Simulation summary

AuCeSi in P-6m2 by DFT (r2SCAN) => formation energy from the elements -0.86 eV per atom
BaBr6Tc in C2/m by r2SCAN+rVV10 => formation energy from the elements -1.27 eV per atom
AlAsO6Sn in P-31c by DFT (r2SCAN) => formation energy from the elements -2.06 eV per atom
Sr4Mg3Pd2 in C2/m by DFT (r2SCAN) => formation energy from the elements -0.34 eV per atom
KSrTiBr6 in Cc by r2SCAN+U+rVV10 => formation energy from the elements -1.86 eV per atom
BeI4In2 in P21 by r2SCAN+rVV10 => formation energy from the elements -0.56 eV per atom
YSiBO5 in P3121 by DFT (r2SCAN) => formation energy from the elements -3.21 eV per atom
TiV6W in Amm2 by DFT (r2SCAN) => formation energy from the elements 0.00 eV per atom
Au2CaSi2 in P4/nmm by DFT (r2SCAN) => formation energy from the elements -0.47 eV per atom
BaO5PuRb2 in Immm by DFT (r2SCAN) => formation energy from the elements -2.54 eV per atom
Pd2ScZn2 in C2/m by DFT (r2SCAN) => formation energy from the elements -0.65 eV per atom
GaGeTe3Tl in Cmcm by r2SCAN+rVV10 => formation energy from the elements -0.28 eV per atom
AgAl5Co4 in P4/mmm by DFT (r2SCAN) => formation energy from the elements -0.43 eV per atom
Ca3NpPu2N6 in C2/m by DFT (r2SCAN) => formation energy from the elements -1.48 eV per atom
La2Pt2In in Cmmm by DFT (r2SCAN) => formation energy from the elements -1.14 eV per atom
Al4Ti2Zr3 in C2/m by DFT (r2SCAN) => formation energy from the elements -0.38 eV per atom
Br6CaLi2Rb2 in C2/m by r2SCAN+rVV10 => formation energy from the elements -1.93 eV per atom
Ca4CeNp3N8 in R-3m by DFT (r2SCAN) => formation energy from the elements -1.52 eV per atom
GaGeHf in Cmcm by DFT (r2SCAN) => formation energy from the elements -0.49 eV per atom
Ba2Pd4AuGe3 in P-4m2 by DFT (r2SCAN) => formation energy from the elements -0.63 eV per atom
Ag2AsPS4 in P1 by r2SCAN+rVV10 => formation energy from the elements -0.13 eV per atom
AgO4Te in P2/m by r2SCAN+rVV10 => formation energy from the elements -0.70 eV per atom
Ce4Ge6Mg5 in Cmc21 by DFT (r2SCAN) => formation energy from the elements -0.69 eV per atom
NSScZr in R3m by DFT (r2SCAN) => formation energy from the elements -1.95 eV per atom
(H3O)Cr(H5O2)F5·2H2O in Pc by r2SCAN+U+rVV10 => formation energy from the elements -1.56 eV per atom
Pd3AgZn4 in Pmmm by DFT (r2SCAN) => formation energy from the elements -0.44 eV per atom
As4HfNi3PdTiZr in Pm by DFT (r2SCAN) => formation energy from the elements -0.81 eV per atom
NiSc6Se5 in C2/m by DFT (r2SCAN) => formation energy from the elements -1.62 eV per atom
CsCu3S5Sc2 in Cmcm by DFT (r2SCAN) => formation energy from the elements -1.35 eV per atom
Ag5Au2Zn12 in C2/m by DFT (r2SCAN) => formation energy from the elements -0.06 eV per atom
Sr4Al3Sn in Pmm2 by DFT (r2SCAN) => formation energy from the elements -0.39 eV per atom
GeMnO12S3 in R3c by r2SCAN+U => formation energy from the elements -1.62 eV per atom